Relaxed structures from a DFT study of N on O's site near the interface of Al2O3 on Al0.25Ga0.75N(0001)

They can include metastable forms and reference structures, such as a clean host or a free molecule. Learned potentials proposed many of the starting structures, and made any amorphous part.

A periodic cell (Al71Ga56H4N76O78, charge +1), relaxed in r2SCAN:
285
Lattice="11.4785 0 0 -0.4415 11.47 0 -0.3357 -0.4538 23.5157" pbc="T T T"
N 3.494 0.881 0.015
N 5.577 3.176 0.036
N 2.529 3.998 0.129
N 10.945 4.792 0.123
N 7.84 5.494 0.062
N 0.803 10.082 0.057
N 0.352 1.678 0.197
N 8.717 2.396 0.154
N 4.71 6.289 0.205
N 6.917 8.591 0.182
N 6.532 0.158 0.318
N 1.73 7.076 0.283
N 10.033 7.841 0.328
N 3.947 9.32 0.259
N 9.109 10.916 0.327
Al 5.173 1.455 0.731
Ga 2.176 2.173 0.723
Ga 7.345 3.719 0.692
Ga 10.469 3 0.755
Ga 4.321 4.461 0.773
Ga 1.215 5.249 0.814
Ga 9.563 5.998 0.816
Ga 6.537 6.762 0.786
Ga 2.563 10.617 0.762
Ga 10.952 11.332 0.805
Al 8.279 0.714 0.884
Al 3.479 7.567 0.853
Ga 0.347 8.346 0.856
Ga 8.66 9.089 0.904
Al 5.663 9.831 0.867
N 5.158 1.385 2.675
N 2.136 2.159 2.697
N 10.498 2.962 2.707
N 7.383 3.721 2.691
N 4.301 4.482 2.731
N 6.507 6.791 2.741
N 3.381 7.551 2.74
N 2.538 10.658 2.722
N 10.931 11.362 2.749
N 8.226 0.674 2.764
N 1.221 5.295 2.764
N 9.593 6.007 2.769
N 0.374 8.297 2.797
N 8.706 9.082 2.82
N 5.647 9.882 2.752
Al 6.488 0.173 3.345
Al 3.427 0.923 3.332
Ga 5.624 3.185 3.322
Ga 2.531 3.965 3.341
Ga 0.347 1.689 3.352
Ga 8.718 2.467 3.356
Ga 10.929 4.739 3.383
Ga 7.814 5.495 3.366
Ga 4.737 6.275 3.357
Al 1.663 7.037 3.378
Ga 10.047 7.799 3.391
Ga 6.936 8.569 3.414
Ga 3.855 9.356 3.353
Ga 0.791 10.107 3.395
Ga 9.146 10.88 3.399
N 6.5 0.159 5.248
N 3.38 0.884 5.248
N 0.284 1.709 5.313
N 8.76 2.465 5.318
N 5.624 3.201 5.283
N 2.517 3.963 5.296
N 10.897 4.695 5.345
N 7.785 5.533 5.324
N 4.772 6.301 5.319
N 1.637 7.026 5.277
N 10.001 7.827 5.347
N 3.821 9.377 5.308
N 0.799 10.116 5.342
N 6.964 8.544 5.367
N 9.145 10.819 5.356
Ga 8.264 0.669 5.924
Ga 5.151 1.413 5.891
Ga 2.071 2.175 5.935
Ga 7.393 3.721 5.922
Ga 4.294 4.49 5.885
Ga 1.192 5.241 5.94
Ga 9.578 6.013 5.933
Al 6.505 6.793 5.923
Ga 3.402 7.569 5.911
Ga 0.315 8.318 5.932
Ga 5.617 9.848 5.927
Al 2.524 10.621 5.917
Ga 11.361 -0.095 5.96
Al 10.479 2.947 5.95
Al 8.699 9.069 5.953
N 5.13 1.423 7.842
N 4.236 4.473 7.831
N 6.498 6.788 7.82
N 2.532 10.596 7.817
N -0.096 -0.067 7.923
N 8.262 0.695 7.885
N 2.023 2.206 7.914
N 10.47 2.895 7.868
N 7.414 3.686 7.883
N 1.212 5.21 7.917
N 9.58 5.998 7.884
N 3.397 7.61 7.868
N 0.303 8.307 7.882
N 8.697 9.074 7.865
N 5.57 9.847 7.889
Ga 5.601 3.209 8.42
Ga 4.717 6.278 8.402
Ga 6.481 0.18 8.485
Ga 3.365 0.908 8.498
Al 0.298 1.672 8.539
Al 8.725 2.433 8.469
Al 2.527 3.949 8.454
Ga 10.875 4.709 8.515
Ga 7.803 5.509 8.491
Ga 1.631 7.038 8.477
Ga 10.021 7.779 8.521
Ga 6.919 8.574 8.508
Al 3.822 9.372 8.451
Ga 0.773 10.082 8.528
Ga 9.157 10.868 8.506
N 4.687 6.248 10.329
N 3.812 9.42 10.343
N 6.441 0.196 10.44
N 8.755 2.448 10.36
N 5.573 3.237 10.361
N 2.592 3.953 10.361
N 1.631 7.021 10.446
N 3.337 0.879 10.474
N 0.266 1.665 10.496
N 10.843 4.696 10.504
N 7.76 5.519 10.454
N 10.017 7.75 10.475
N 6.868 8.624 10.512
N 0.807 10.034 10.498
N 9.167 10.861 10.457
Ga 7.372 3.683 10.907
Al 4.319 4.506 10.915
Ga 1.204 5.198 10.885
Ga 3.419 7.607 10.884
Ga 5.097 1.484 11.013
Ga 8.71 9.09 11.03
Al 5.533 9.929 10.979
Ga 8.246 0.668 11.076
Ga 2.047 2.209 11.053
Al 10.435 2.923 11.053
Ga 6.394 6.763 11.056
Ga 0.302 8.248 11.138
Al 2.507 10.594 11.1
Ga -0.102 -0.196 11.176
Ga 9.493 6.008 11.199
H 8.242 0.663 12.612
O 7.319 3.37 12.749
O 4.664 4.69 12.674
O 1.269 5.041 12.735
O 3.696 7.579 12.716
O 5.204 10.077 12.711
O 4.74 1.951 12.869
O 10.413 3.01 12.881
N 6.371 7.271 12.944
O 9.025 8.97 12.856
O 2.509 10.798 12.889
O 1.867 2.447 12.982
O 8.964 6.152 13.042
O -0.296 10.734 12.993
O 0.232 7.885 13.056
Al 5.687 3.348 13.622
Al 3.955 6.051 13.569
Al 5.116 8.521 13.586
Al 0.529 3.617 13.664
Al 8.136 7.688 13.651
Al 8.76 2.889 13.751
Al 0.904 6.417 13.802
Al 4.056 10.927 13.891
Al 3.307 2.186 13.978
Al 10.57 9.194 13.954
Al 1.117 11.134 14.144
O 5.502 6.761 14.248
O 8.737 1.319 14.622
O -0.324 5.354 14.555
O 2.546 6.22 14.66
O 4.174 3.528 14.835
Al 9.378 5.737 14.801
O 7.02 8.684 14.844
O 5.63 0.4 14.886
O 3.21 0.643 14.934
O 4.174 9.362 14.86
O 9.016 4.008 15.042
O 9.627 7.627 15.016
O 0.515 0.827 15.062
O 6.714 2.934 15.089
O 0.762 9.646 15.11
O 9.537 10.244 15.133
Al 10.231 0.5 15.236
O 0.903 3.382 15.396
Al 7.111 1.126 15.478
O 7.538 5.92 15.614
Al 8.087 9.654 15.902
Al 6.73 7.398 16.098
Al 7.509 4.168 16.196
Al -0.079 4.761 16.32
Al 4.6 0.787 16.392
Al 2.39 6.378 16.429
O 7.346 11.099 16.479
Al 0.602 1.958 16.564
Al 4.363 3.86 16.583
Al 4.029 9.078 16.568
O 2.539 8.127 16.731
O 10.356 1.324 16.768
O 9.792 5.706 16.805
O 0.749 6.217 16.774
Al 1.009 9.139 16.769
Al 9.722 7.488 16.939
O 8.07 8.259 17.043
O 6.199 1.406 17.086
O 3.823 2.267 17.119
O 5.287 7.848 17.084
O 5.938 4.42 17.226
O 3.282 5.123 17.268
O 10.837 8.818 17.317
O 4.01 10.69 17.31
O -0.155 3.445 17.55
O 8.525 3.721 17.656
Al 7.2 0.36 17.996
O 1.553 1.333 17.993
Al 9.658 2.411 17.959
O 1.599 9.825 18.355
Al 9.1 5.256 18.56
O 8.534 1.164 18.694
Al 3.279 2.237 18.812
O 9.752 7.125 18.856
Al 5.086 7.563 18.885
Al 10.302 9.243 18.994
Al 1.554 -0.072 19.107
Al 5.903 4.539 19.055
O 5.933 10.734 19.104
O 2.126 3.606 19.198
O 3.781 8.732 19.185
O 8.705 10.053 19.215
Al 4.12 10.581 19.237
O -0.602 10.948 19.189
Al 0.307 3.397 19.346
Al 2.942 5.226 19.254
O 4.66 5.916 19.277
O 1.697 6.568 19.32
O 3.426 0.531 19.475
O 10.615 2.08 19.481
O 4.795 3.188 19.52
O 10.662 4.862 19.487
Al 1.973 8.375 19.505
Al 9.886 0.422 19.589
O 7.541 5.127 19.563
Al -0.168 6.588 19.711
O 6.509 8.017 19.734
Al 7.133 9.607 19.712
O 0.144 8.44 19.951
O 1.606 -0.351 21.02
O 6.714 1.99 21.21
O 0.561 3.558 21.221
O 3.051 5.048 21.17
O 3.998 10.516 21.185
O 9.31 0.534 21.304
O 2.08 8.58 21.322
O 3.405 2.208 21.427
Al 5.228 2.848 21.422
O 5.794 4.678 21.405
O 8.938 3.766 21.466
Al 7.592 5.045 21.513
O 10.819 6.294 21.463
O 7.242 9.662 21.481
Al 3.194 0.376 21.558
O 8.016 6.844 21.588
O 4.838 7.557 21.575
O 10.024 9.194 21.606
Al 0.493 9.51 21.626
Al 10.594 4.467 21.731
Al 8.33 2.037 21.775
Al 2.247 3.564 21.768
Al 6.627 7.989 21.754
Al 4.475 5.813 21.86
Al 3.685 8.914 21.918
Al 9.624 7.462 22.02
Al 8.75 10.392 22.024
H 0.006 1.201 22.691
H 6.226 -0.314 22.808
H 1.359 6.64 22.778

A periodic cell (Al71Ga56H4N76O78, charge +1), relaxed in r2SCAN:
285
Lattice="11.4785 0 0 -0.4415 11.47 0 -0.3357 -0.4538 23.5157" pbc="T T T"
N 3.485 0.879 0.02
N 5.569 3.171 0.049
N 2.52 3.996 0.128
N 10.938 4.792 0.125
N 7.832 5.49 0.076
N 0.795 10.082 0.067
N 0.346 1.674 0.203
N 8.712 2.391 0.16
N 4.702 6.286 0.216
N 6.911 8.586 0.194
N 6.527 0.153 0.328
N 1.725 7.075 0.29
N 10.027 7.839 0.339
N 3.939 9.321 0.264
N 9.104 10.914 0.338
Al 5.167 1.449 0.733
Ga 2.173 2.172 0.721
Ga 7.338 3.714 0.692
Ga 10.465 2.999 0.752
Ga 4.314 4.456 0.773
Ga 1.209 5.247 0.812
Ga 9.557 5.995 0.82
Ga 6.53 6.757 0.79
Ga 2.557 10.615 0.765
Ga 10.947 11.329 0.812
Al 8.273 0.71 0.89
Al 3.476 7.567 0.857
Ga 0.342 8.345 0.86
Ga 8.653 9.086 0.911
Al 5.656 9.825 0.872
N 5.16 1.373 2.682
N 2.14 2.152 2.701
N 10.502 2.955 2.708
N 7.385 3.712 2.697
N 4.301 4.476 2.737
N 3.384 7.546 2.749
N 2.541 10.65 2.731
N 8.227 0.664 2.775
N 1.224 5.29 2.766
N 9.595 6.001 2.78
N 6.508 6.784 2.753
N 0.376 8.29 2.806
N 8.707 9.074 2.832
N 5.649 9.873 2.763
N 10.933 11.353 2.76
Al 3.428 0.915 3.337
Ga 5.624 3.174 3.318
Ga 2.531 3.958 3.34
Al 6.489 0.162 3.352
Ga 0.352 1.682 3.351
Ga 8.723 2.459 3.353
Ga 10.935 4.731 3.381
Ga 7.816 5.485 3.366
Ga 4.737 6.267 3.36
Al 1.666 7.029 3.381
Ga 10.051 7.793 3.396
Ga 6.937 8.561 3.421
Ga 3.859 9.35 3.361
Ga 0.796 10.099 3.4
Ga 9.15 10.871 3.405
N 6.507 0.142 5.262
N 3.389 0.872 5.257
N 0.297 1.699 5.314
N 8.773 2.45 5.317
N 5.63 3.184 5.281
N 2.523 3.952 5.297
N 10.911 4.684 5.347
N 7.794 5.518 5.332
N 4.78 6.289 5.33
N 1.649 7.015 5.284
N 3.837 9.367 5.325
N 0.815 10.103 5.35
N 10.012 7.819 5.36
N 6.974 8.531 5.388
N 9.157 10.803 5.37
Ga 8.274 0.656 5.923
Ga 5.158 1.4 5.898
Ga 2.082 2.166 5.94
Al 10.493 2.935 5.947
Ga 7.4 3.698 5.91
Ga 4.3 4.472 5.878
Ga 1.206 5.231 5.947
Ga 9.593 5.999 5.925
Al 6.514 6.774 5.921
Ga 3.411 7.56 5.919
Ga 0.331 8.307 5.939
Ga 5.628 9.835 5.945
Al 2.538 10.61 5.93
Ga 11.38 -0.105 5.958
Al 8.71 9.057 5.964
N 4.247 4.45 7.823
N 6.513 6.757 7.838
N 2.558 10.579 7.833
N -0.068 -0.078 7.918
N 8.276 0.676 7.881
N 5.145 1.405 7.851
N 2.044 2.196 7.921
N 10.489 2.88 7.863
N 7.424 3.651 7.87
N 1.235 5.2 7.929
N 9.601 5.981 7.877
N 3.417 7.6 7.88
N 0.325 8.293 7.892
N 8.703 9.056 7.903
N 5.601 9.821 7.94
Ga 5.609 3.196 8.427
Ga 4.714 6.247 8.39
Ga 6.5 0.178 8.506
Ga 3.38 0.895 8.514
Al 0.321 1.663 8.541
Al 8.746 2.41 8.459
Al 2.547 3.935 8.472
Ga 10.897 4.691 8.512
Ga 7.834 5.458 8.454
Ga 1.656 7.028 8.501
Ga 10.05 7.755 8.523
Ga 6.931 8.529 8.485
Al 3.839 9.356 8.489
Ga 0.794 10.071 8.541
Ga 9.188 10.875 8.497
N 8.787 2.415 10.347
N 4.691 6.208 10.307
N 5.582 3.246 10.368
N 2.615 3.945 10.388
N 7.814 5.43 10.406
N 3.843 9.414 10.378
N 9.233 10.904 10.431
N 6.458 0.227 10.453
N 3.352 0.871 10.488
N 0.297 1.673 10.493
N 10.858 4.686 10.495
N 1.68 7.013 10.471
N 10.05 7.731 10.468
N 0.831 10.025 10.507
N 6.946 8.759 10.814
Ga 7.4 3.606 10.903
Ga 1.22 5.191 10.897
Ga 3.475 7.597 10.941
Ga 5.1 1.499 11.033
Al 4.323 4.492 10.977
Ga 6.394 6.475 11.048
Ga 8.845 9.155 11.022
Ga 8.28 0.652 11.084
Ga 2.066 2.203 11.079
Al 10.455 2.913 11.053
Al 5.523 10 11.06
Al 2.525 10.586 11.129
Ga -0.049 -0.172 11.194
Ga 9.514 5.991 11.181
Ga 0.34 8.238 11.158
N 6.712 7.884 12.172
H 8.294 0.622 12.617
O 7.342 3.35 12.747
O 4.807 4.814 12.714
O 1.208 5.011 12.73
O 3.878 7.545 12.729
O 4.721 2.051 12.846
O 9.225 9.056 12.817
O 5.222 10.117 12.765
O 10.406 2.988 12.873
O 2.527 10.802 12.908
O 1.863 2.437 12.998
O 8.89 6.16 12.999
O -0.236 10.798 13.002
O 0.281 7.892 13.056
Al 8.222 7.792 13.452
Al 5.705 3.391 13.637
Al 5.295 8.47 13.611
Al 0.506 3.599 13.673
Al 4.025 6.106 13.749
Al 8.77 2.873 13.766
Al 0.87 6.391 13.803
Al 4.06 10.876 13.916
Al 3.313 2.205 13.994
Al 10.652 9.236 13.983
Al 1.581 -0.274 14.176
O -0.384 5.366 14.546
O 8.713 1.305 14.628
O 2.473 6.212 14.643
O 7.023 8.61 14.639
O 5.261 6.877 14.694
O 4.158 3.578 14.826
Al 9.305 5.755 14.786
O 5.568 0.467 14.863
O 3.159 0.669 14.95
O 4.232 9.371 14.87
O 9.031 3.993 15.05
O 9.625 7.636 14.965
O 0.482 0.841 15.09
O 6.705 2.94 15.092
O 0.753 9.677 15.115
O 9.514 10.237 15.128
Al 10.203 0.488 15.263
O 0.869 3.395 15.401
Al 7.078 1.122 15.465
O 7.521 5.867 15.542
Al 8.029 9.591 15.805
Al 6.548 7.292 15.939
Al 7.502 4.164 16.196
Al -0.135 4.777 16.31
Al 4.575 0.795 16.401
Al 2.359 6.385 16.416
O 7.274 11.032 16.411
Al 0.566 1.976 16.575
Al 4.346 3.891 16.582
Al 4.031 9.069 16.559
O 2.521 8.134 16.721
O 10.322 1.328 16.782
O 9.745 5.726 16.809
O 0.722 6.21 16.781
Al 0.99 9.135 16.772
Al 9.652 7.508 16.892
O 7.979 8.207 16.921
O 6.194 1.386 17.081
O 3.816 2.289 17.117
O 5.923 4.436 17.226
O 5.3 7.923 17.151
O 3.259 5.141 17.273
O 10.805 8.812 17.294
O 3.976 10.694 17.311
O -0.193 3.456 17.551
O 8.496 3.729 17.668
Al 7.188 0.3 17.955
O 1.528 1.351 18.004
Al 9.616 2.413 17.965
O 1.573 9.826 18.357
Al 9.071 5.28 18.557
O 8.506 1.13 18.664
Al 3.254 2.246 18.807
O 9.714 7.153 18.855
Al 5.076 7.582 18.897
Al 10.274 9.229 18.975
Al 1.527 -0.069 19.106
Al 5.882 4.553 19.051
O 5.911 10.718 19.1
O 2.104 3.616 19.204
Al 2.92 5.242 19.249
O 3.753 8.737 19.228
O 8.678 10.036 19.206
Al 4.095 10.582 19.231
O -0.629 10.943 19.18
Al 0.277 3.403 19.341
O 4.642 5.929 19.289
O 1.671 6.577 19.327
O 3.404 0.538 19.476
O 10.573 2.088 19.485
O 4.779 3.196 19.524
O 10.632 4.875 19.49
Al 1.95 8.38 19.515
Al 9.859 0.415 19.578
O 7.519 5.135 19.574
Al -0.197 6.6 19.702
Al 7.11 9.604 19.727
O 6.49 8.013 19.783
O 0.119 8.448 19.951
O 1.581 -0.344 21.023
O 6.702 1.994 21.221
O 0.541 3.557 21.22
O 3.03 5.056 21.176
O 3.98 10.526 21.194
O 9.292 0.531 21.3
O 2.051 8.585 21.337
O 3.392 2.212 21.434
Al 5.213 2.852 21.412
O 5.778 4.678 21.423
O 8.923 3.769 21.476
Al 7.577 5.045 21.513
O 10.807 6.3 21.466
O 7.228 9.668 21.498
Al 3.177 0.38 21.554
O 8.006 6.841 21.608
O 4.818 7.558 21.602
O 10.012 9.197 21.625
Al 0.47 9.515 21.628
Al 10.578 4.474 21.726
Al 8.32 2.037 21.777
Al 2.23 3.567 21.761
Al 6.613 7.988 21.757
Al 4.458 5.815 21.863
Al 3.666 8.919 21.915
Al 9.613 7.463 22.027
Al 8.738 10.395 22.033
H 0.002 1.193 22.696
H 6.221 -0.322 22.817
H 1.356 6.644 22.785

A periodic cell (Al71Ga56H4N76O78, charge +2, net moment 1 μB), relaxed in r2SCAN:
285
Lattice="11.4785 0 0 -0.4415 11.47 0 -0.3357 -0.4538 23.5157" pbc="T T T"
N 3.496 0.893 0.024
N 2.528 4.001 0.127
N 10.934 4.788 0.105
N 7.832 5.492 0.071
N 0.792 10.091 0.058
N 0.359 1.678 0.2
N 8.717 2.394 0.176
N 4.699 6.292 0.21
N 6.912 8.582 0.186
N 6.531 0.143 0.338
N 1.724 7.079 0.275
N 10.028 7.846 0.321
N 3.94 9.33 0.252
N 9.106 10.922 0.338
N 5.603 3.162 0.465
Ga 2.177 2.176 0.743
Al 5.153 1.358 0.824
Ga 10.483 2.997 0.758
Ga 7.436 3.742 0.778
Ga 4.262 4.519 0.835
Ga 1.198 5.256 0.806
Ga 9.568 6.008 0.813
Ga 6.534 6.762 0.798
Ga 2.549 10.615 0.764
Ga 10.949 11.335 0.817
Al 8.277 0.708 0.906
Al 3.469 7.581 0.853
Ga 0.342 8.351 0.852
Ga 8.657 9.09 0.908
Al 5.66 9.814 0.875
N 5.159 1.357 2.732
N 2.148 2.159 2.709
N 10.511 2.958 2.708
N 7.407 3.72 2.746
N 6.513 6.786 2.748
N 3.387 7.552 2.738
N 2.541 10.659 2.724
N 8.231 0.67 2.78
N 4.299 4.488 2.771
N 1.227 5.294 2.755
N 9.603 6.007 2.765
N 0.383 8.297 2.791
N 8.713 9.08 2.822
N 5.652 9.875 2.758
N 10.94 11.361 2.756
Ga 5.631 3.177 3.344
Al 6.504 0.154 3.377
Al 3.42 0.913 3.368
Ga 0.357 1.685 3.364
Ga 8.744 2.452 3.383
Ga 2.521 3.964 3.364
Ga 10.939 4.737 3.385
Ga 7.83 5.507 3.388
Ga 4.743 6.289 3.379
Al 1.669 7.036 3.378
Ga 10.061 7.8 3.389
Ga 6.945 8.568 3.421
Ga 3.859 9.356 3.36
Ga 0.797 10.102 3.403
Ga 9.158 10.875 3.407
N 6.517 0.154 5.268
N 3.393 0.879 5.273
N 0.305 1.705 5.319
N 8.783 2.454 5.331
N 5.637 3.193 5.292
N 2.529 3.96 5.307
N 10.921 4.69 5.343
N 7.805 5.531 5.334
N 4.787 6.302 5.329
N 1.654 7.021 5.275
N 10.026 7.826 5.34
N 3.834 9.375 5.31
N 0.819 10.11 5.348
N 6.982 8.544 5.37
N 9.166 10.818 5.358
Ga 8.282 0.658 5.941
Ga 5.168 1.406 5.913
Ga 7.411 3.71 5.918
Ga 4.309 4.485 5.889
Ga 9.607 6.013 5.923
Al 6.523 6.792 5.923
Ga 3.413 7.571 5.918
Ga 0.339 8.312 5.941
Al 8.725 9.068 5.945
Ga 5.627 9.845 5.935
Al 2.541 10.614 5.937
Ga 11.382 -0.099 5.966
Ga 2.087 2.174 5.955
Al 10.502 2.943 5.956
Ga 1.213 5.243 5.956
N 4.262 4.466 7.827
N 6.527 6.785 7.815
N 8.738 9.075 7.849
N 2.561 10.588 7.836
N -0.066 -0.069 7.924
N 8.281 0.682 7.896
N 5.158 1.418 7.862
N 2.052 2.208 7.929
N 10.497 2.889 7.866
N 7.436 3.668 7.867
N 1.248 5.212 7.933
N 9.623 5.996 7.864
N 3.42 7.612 7.87
N 0.34 8.299 7.892
N 5.586 9.848 7.89
Ga 5.624 3.211 8.43
Ga 7.847 5.487 8.432
Ga 4.733 6.272 8.379
Ga 6.502 0.171 8.513
Ga 3.39 0.904 8.51
Al 0.326 1.67 8.541
Al 8.75 2.423 8.462
Al 2.564 3.949 8.476
Ga 10.908 4.702 8.506
Ga 1.671 7.038 8.508
Ga 10.054 7.776 8.508
Ga 6.955 8.59 8.461
Al 3.85 9.362 8.478
Ga 0.799 10.079 8.536
Ga 9.19 10.867 8.506
N 8.783 2.437 10.348
N 4.731 6.246 10.296
N 5.604 3.247 10.369
N 2.644 3.959 10.389
N 7.828 5.487 10.379
N 6.924 8.654 10.445
N 3.852 9.402 10.377
N 6.461 0.179 10.479
N 3.365 0.874 10.482
N 0.3 1.667 10.491
N 10.876 4.686 10.486
N 1.694 7.019 10.493
N 10.057 7.746 10.46
N 0.838 10.033 10.502
N 9.207 10.864 10.452
Ga 7.409 3.675 10.893
Ga 1.237 5.188 10.892
Ga 6.475 6.764 10.853
Ga 5.122 1.492 11.017
Al 10.461 2.915 11.038
Al 4.374 4.531 10.961
Ga 3.497 7.589 10.954
Ga 8.757 9.092 11.011
Al 5.576 9.897 11.022
Ga 8.28 0.663 11.076
Ga 2.079 2.209 11.055
Ga 9.534 5.999 11.145
Ga 0.338 8.249 11.142
Al 2.539 10.586 11.102
Ga -0.066 -0.188 11.176
H 8.313 0.682 12.611
O 7.359 3.369 12.737
O 4.78 4.773 12.711
O 1.194 4.998 12.73
N 6.697 7.154 12.681
O 4.748 2.014 12.848
O 3.972 7.486 12.757
O 9.097 9.007 12.837
O 5.314 9.914 12.772
O 10.422 2.977 12.866
O 2.568 10.769 12.891
O 1.87 2.416 12.985
O 8.979 6.152 13
O -0.246 10.767 12.995
O 0.243 7.895 13.053
Al 5.714 3.388 13.59
Al 8.784 2.851 13.727
Al 0.528 3.565 13.652
Al 8.259 7.725 13.662
Al 4.023 6.019 13.778
Al 0.851 6.39 13.778
Al 5.236 8.391 13.803
Al 10.621 9.245 13.948
Al 4.115 10.813 13.856
Al 3.328 2.193 13.964
Al 1.149 11.179 14.167
O 8.708 1.3 14.629
O -0.371 5.377 14.575
O 2.443 6.225 14.634
O 6.961 8.617 14.746
O 5.592 0.404 14.828
O 4.131 3.606 14.785
Al 9.337 5.71 14.807
O 3.159 0.667 14.933
O 5.157 6.818 14.863
O 4.175 9.367 14.91
O 9.028 3.962 15.034
O 9.608 7.617 14.997
O 0.462 0.819 15.077
O 6.677 2.929 15.071
O 0.744 9.674 15.117
O 9.483 10.21 15.132
Al 10.182 0.463 15.262
Al 7.071 1.119 15.444
O 0.858 3.379 15.394
O 7.542 5.889 15.486
Al 8.004 9.593 15.87
Al 6.536 7.266 16.019
Al 7.507 4.162 16.135
Al 4.556 0.772 16.336
Al -0.114 4.762 16.315
Al 2.348 6.39 16.408
O 7.281 11.055 16.442
Al 0.536 1.958 16.543
Al 4.337 3.902 16.526
Al 4 9.077 16.609
O 10.307 1.298 16.792
O 9.743 5.707 16.807
O 0.727 6.181 16.838
O 2.495 8.133 16.755
Al 0.971 9.151 16.777
Al 9.654 7.492 16.923
O 6.157 1.388 17.049
O 3.79 2.289 17.017
O 7.981 8.184 16.968
O 5.922 4.514 17.114
O 5.3 7.969 17.201
O 3.254 5.136 17.261
O 10.791 8.817 17.312
O 3.949 10.716 17.321
O -0.207 3.435 17.546
O 8.468 3.727 17.647
Al 7.159 0.334 17.954
O 1.524 1.333 17.977
Al 9.601 2.414 17.954
O 1.557 9.847 18.367
Al 9.065 5.268 18.549
Al 3.116 2.205 18.633
O 8.466 1.167 18.688
Al 5.891 4.645 18.9
O 9.711 7.128 18.856
Al 5.06 7.622 18.936
Al 10.261 9.242 18.993
Al 1.504 -0.068 19.134
O 5.892 10.756 19.111
O 2.095 3.601 19.175
Al 2.917 5.239 19.213
O 3.735 8.769 19.236
O 8.66 10.058 19.197
Al 4.076 10.616 19.232
O -0.646 10.954 19.218
O 4.798 3.252 19.32
Al 0.263 3.399 19.34
O 4.644 5.952 19.259
O 1.672 6.576 19.34
O 3.396 0.6 19.484
O 10.565 2.083 19.479
O 10.618 4.856 19.498
Al 1.936 8.385 19.513
Al 9.827 0.427 19.583
O 7.49 5.143 19.551
Al -0.196 6.593 19.699
Al 7.093 9.638 19.736
O 6.488 8.04 19.796
O 0.11 8.447 19.949
O 1.598 -0.31 21.034
Al 5.185 2.901 21.016
O 3.044 5.046 21.138
O 0.558 3.553 21.213
O 3.978 10.547 21.185
O 9.237 0.546 21.3
O 2.044 8.606 21.331
O 6.6 2 21.356
O 5.743 4.626 21.439
O 3.523 2.273 21.482
O 8.889 3.755 21.46
Al 7.551 5.037 21.517
O 10.796 6.292 21.455
O 7.216 9.683 21.506
Al 3.21 0.411 21.566
O 7.991 6.83 21.598
O 4.808 7.552 21.585
O 9.998 9.206 21.607
Al 0.469 9.533 21.63
Al 10.568 4.463 21.707
Al 8.275 2.041 21.806
Al 2.251 3.579 21.766
Al 6.61 7.995 21.754
Al 4.449 5.809 21.863
Al 3.662 8.93 21.904
Al 9.604 7.463 22.011
Al 8.728 10.404 22.038
H 0.022 1.201 22.694
H 6.207 -0.314 22.828
H 1.35 6.65 22.769
